{"compound": "cubic CdTl₆Br₈", "space_group": "No. 225", "method": "DFT-HSE06", "computed bandgap [eV]": 2.92}
{"compound": "orthorhombic Ta₈N₁₃", "space_group": "No. 25", "system": "non-spin-polarized", "method": "DFT-r2SCAN", "heat of formation [eV/atom]": -1.24}